In-Ga-Zn oxide (amorphous, 1:1:4 metal atomic ratio), Zn atom (bonded to 5 O; to 4 O without the defect; 3.48 Å from the defect) at interstitial H (charge -1; as a hydroxyl; nearest metals Zn at 2.3 Å, Zn at 2.7 Å, Zn at 2.7 Å, Ga at 2.8 Å and In at 2.8 Å) by r²SCAN (remark: not checked against measurements; a learned potential made the glass; metals trap two of the electrons, and in HSE06 such forms are almost never as stable as charge +1; includes a lasting rearrangement of the glass; without the cell's charged background, about 0.2 eV higher per unit of positive charge; with the core hole its sign may differ) => initial-state Zn 1s binding-energy shift (relative to its element's mean in the defect-free film) -0.12 eV, initial-state Zn 1s binding-energy shift (relative to the same atom without the defect) -0.06 eV
the reaction Ni(C2H5)Cl* → NiCl* + C2H5* on NiAl(100) by non-spin-polarized r2SCAN+rVV10//rev-vdW-DF2 (remark: the same calculation in rev-vdW-DF2 missed its lab check; these minima needn't be the lowest) => forward barrier from the local minimum just before the transition state 0.586 eV, reverse barrier from the local minimum just after the transition state 0.575 eV
the reaction HCOOH* → HCOO* + H* on Mo(110) precovered with 1.7 (CH3)3CN per nm², 1.75 nm² cell by r2SCAN+rVV10//rev-vdW-DF2 (remark: the same calculation in rev-vdW-DF2 missed its lab check on clean surfaces' barriers; any barrier to entering the layer is left out; further bonds break past the saddle) => energy of the transition state relative to the gas-phase reactant -1.54 eV
bare Rh(111), adsorbed product of the step AlMe3 → AlMe2* + Me*, coverage 1.01 per nm² by r2SCAN on r2SCAN+rVV10 geometries (remark: the product may have lower forms) => work function with the adsorbate 4.48 eV
bare TiN(100) surface, C atom (bonded to 3 H and Al) of intact adsorbed AlMeCl2, coverage 0.86 per nm² by r2SCAN ΔSCF on r2SCAN+rVV10 geometries (remark: its lab check passed, but had no case like this) => core-level C 1s binding energy (from the Fermi level, calibrated to one measured line) 284.58 eV
Mg-substituted AlP (F-43m, 1.56% Mg occupancy on the Al site, 3.8×10²⁰ cm⁻³), periodic array of neutral dopants, at the undoped r2SCAN lattice, no spin-orbit coupling by LAK on r2SCAN geometries (remark: not checked against measurements) => Fermi level below the valence band edge 0.069 eV, Fermi level below the conduction band edge 2.420 eV
bare RuAl(110) surface, C atom (bonded to H, C and 2 Co, and to Al of the surface) of intact adsorbed dicobalt hexacarbonyl tert-butylacetylene, coverage 1.00 per nm² by RPBE ΔSCF on r2SCAN+rVV10 geometries (remark: its lab check passed, but had no case like this; partly dissociated, with a bond stretched by over 18%; at best metastable, as a reacted form is lower) => core-level C 1s binding energy (from the Fermi level, calibrated to one measured line) 283.97 eV
an O vacancy with added H near the interface of SiO2 on Si(001), 0.3 Å into the Si from interface 1 by HSE (remark: one site in one model; its depth differs with its charge; this method missed its lab check) => isotropic Si-29 hyperfine coupling of the atom with the most spin (charge state 0) -463.5 MHz
the reaction Cu(hfac)(vtms)* → Cu(vtms)* + hfac* on Al/Cu-terminated θ-CuAl2(101), hfac: hexafluoroacetylacetonate, vtms: vinyltrimethylsilane, SiC5H12 by harmonic transition-state theory on rev-vdW-DF2 (remark: this method missed its lab check on barriers) => log10 of the forward rate constant in s⁻¹ (200 °C) 11.9, log10 of the forward rate constant in s⁻¹ (300 °C) 12.0, log10 of the forward rate constant in s⁻¹ (400 °C) 12.1, log10 of the reaction probability per collision from the gas (300 °C) 0.0
H_i in low-density a-InGaZnO₄ (ρ = 5.24 g/cm³), 168-atom sample no. 6, Fermi level at the conduction band minimum, against ½H2 by HISS (remark: a learned potential made the glass; not checked against measurements; includes a lasting rearrangement of the glass) => formation energy at the most stable site (charge -1, as a hydroxyl beside two trapped electrons) -0.53 eV
amorphous In-Zn oxide (In:Zn = 2:1), O atom (bonded to 2 In and 2 Zn; 3.71 Å from the defect) at an O vacancy holding one H (charge +1; as H on metal; the missing O was bonded to 3 In and 1 Zn; nearest metals In at 2.1 Å, In at 2.2 Å, In at 2.5 Å, Zn at 2.7 Å and In at 3.6 Å) by LAK on r2SCAN geometries (remark: such values missed their lab check; a learned potential made the glass; includes a lasting rearrangement of the glass) => quadrupole coupling C_Q of ¹⁷O -2.68 MHz
hydrogen-terminated silicon (100) in the 2×1 reconstruction (one H at each end of every dimer), recoil ejection of SiH from the surface, kick 50° from the outward normal at a random open azimuth to the group SiH as a whole, which has 3 Si-Si bonds to the surface and whose Si lies 1.39 Å below the highest atom, 1.18 nm² cell at 0 K by r2SCAN molecular dynamics (remark: this method missed its lab check on differences between elements' cohesive energies; it passes close to another atom) => threshold recoil energy (at which the Si leaves as SiH2) 9.88 eV